First-principles data

| crystal | symmetry | functional | result |
|---|---|---|---|
| La$_{4}$Ru$_{2}$Ag | Cc | r²SCAN | lanthanum 5d occupation number per atom 2.2; occupied La 5d band centre relative to E$_{F}$ -1.87 eV; lanthanum 4f occupation number per atom 0.2; occupied La 4f band centre relative to E$_{F}$ -1.73 eV; ruthenium 4d occupation number per atom 7.4; occupied Ru 4d band centre relative to E$_{F}$ -2.00 eV |
| Sr3ZnIn3 | C2/m | r²SCAN | Sr 4d PDOS at E$_{F}$ (states/eV/Sr atom) 0.61; Zn 3d PDOS at E$_{F}$ (states/eV/Zn atom) 0.010; In 5s PDOS at E$_{F}$ (states/eV/In atom) 0.030; In 5p PDOS at E$_{F}$ (states/eV/In atom) 0.95 |
| TaCo2B2 | I4/mmm | r²SCAN | reflectivity for light of wavelength 450 nm 49 %; reflectivity for light of wavelength 550 nm 54 %; reflectivity for light of wavelength 633 nm 58 %; reflectivity for light of wavelength 650 nm 58 % |
| ScHfRhZn | P4mm | r²SCAN | Sc 3d PDOS at E$_{F}$ (states/eV/Sc atom) 0.70; Hf 5d PDOS at E$_{F}$ (states/eV/Hf atom) 1.06; Rh 4d PDOS at E$_{F}$ (states/eV/Rh atom) 0.70; Zn 3d PDOS at E$_{F}$ (states/eV/Zn atom) 0.024 |
| C$_{13}$H$_{14}$N$_{2}$O$_{6}$ | P1 | HSE | calculated minimum vertical gap between the valence and conduction bands 2.40 eV; calculated energy gap including spin-orbit interaction 2.40 eV |
| La$_{2}$Ni$_{7}$Al$_{12}$ | P$\bar{6}$ | r²SCAN | imaginary part of the dielectric constant due to interband transitions at 3 eV 17; imaginary part of the dielectric constant due to interband transitions at 5 eV 10 |
| Mg$_{5}$Pd$_{4}$In$_{4}$ | I4/m | r²SCAN | imaginary part of the dielectric constant due to interband transitions at 3 eV 7.9; imaginary part of the dielectric constant due to interband transitions at 5 eV 3.9 |
| C$_{12}$H$_{24}$CuN$_{10}$O$_{8}$ | P$\bar{1}$ | r²SCAN+rVV10 | site-averaged Cu spin moment (incl. induced contributions) 1 Bohr magnetons |